Calculated properties

TiCuGe (space group Pnma), start: r²SCAN | G0W0@r²SCAN | τe at 2 eV (G₀W₀) 3.2 fs | electron IMFP at 2 eV (G0W0) 0.5 nm | G0W0 quasiparticle lifetime of holes 2 eV below the Fermi level 5.9 fs | hole λ_inel (2 eV, G₀W₀) 1.9 nm | electron IMFP at 5 eV (G0W0) 0.6 nm
Sn3P4 (space group P-43m) | r2SCAN | shear modulus 32 GPa | tensile modulus 78 GPa
BaSrSn(112) slab (space group Pnma) | r2SCAN | surface energy per unit area 0.59 J m⁻²
ScHf2Ir2PtSnBiTe (space group Imm2) | Meep, on r²SCAN with the gap of HSE06 | extinction ratio of the wire grid at 365 nm 61.9 dB | pass-axis transmittance of the wire grid at 365 nm 59 %
KNa8V3O3S9 (space group Cc) | Boltzmann equation in r²SCAN | wave-like tunneling fraction of the lattice thermal conductivity at 300 K from the Boltzmann transport equation with r2SCAN 48.24 % | average relative linewidth ⟨Γ/ω⟩ at 300 K from the r2SCAN phonon Boltzmann equation 6.99 %
ZrBeB (space group P-6m2) | r2SCAN | bulk modulus K 177 GPa
KRhTe2 (space group R-3m) | r²SCANh | calculated min. direct gap 1.42 eV | calculated Eg^SOC 0.77 eV | theoretical density 5.90 g/cc
MgNi4P3 (space group P4/mmm) | anisotropic Eliashberg theory in r²SCAN | Tc (anisotropic Eliashberg, r2SCAN, any SOC correction included) 0.4 K
HfZrO(011) slab (space group P21/c) | r2SCAN | surface energy per unit area 1.80 J m⁻²
CaCeP2 (space group I41/amd) | r2SCAN | theoretical density 4.09 g/cc | decomposition energy (negative if stable) 15 meV atom⁻¹ | cohesive energy (E_coh) 4.72 eV/atom
LiBe6 (space group R-3) | r2SCAN | bulk modulus K 98 GPa
Sc2NS (space group R-3m) | r2SCAN | ΔHf -2.10 eV/atom